Sb_Si substitutional defect at the (101) twin boundary in C54-type TiSi$_2$, one solute atom per 0.80 nm², with a the shortest axis and c the longest by r2SCAN meta-GGA (remark: not checked against measurements) → E$_{seg}$,min (from a substitutional site in bulk TiSi$_2$, negative if bound) 0.30 eV